When fcc thorium is calculated with PBEsol+SOC, the ω_log is 9.5 meV, the coupling-weighted RMS phonon energy is 10 meV, the λ⟨(ħω)²⟩ is 52 meV², the phonon energy ħω where cumulative λ(ω) reaches λ/2 is 9.5 meV and the maximum phonon energy is 16 meV.